{"compound": "BN", "space_group": "F-43m", "system": "Be on B's site next to a vacancy of N, charge -1, spin 1/2, about Cs symmetry, nucleus: B with 4 N at 1.56 to 1.57 Å, 2.5 Å from the atom with the most spin", "method": "hybrid DFT (HSE06)", "remark": "in a test radical the isotropic part was over 25% off the all-electron value", "principal ¹¹B hyperfine coupling constant of smallest magnitude [MHz]": 10.9, "boron-11 HFC principal value (second largest in magnitude) [MHz]": 11.6, "largest-magnitude principal value of the ¹¹B hyperfine tensor [MHz]": 14.8, "core-polarization contribution to the ¹¹B isotropic hyperfine coupling constant [MHz]": -0.89}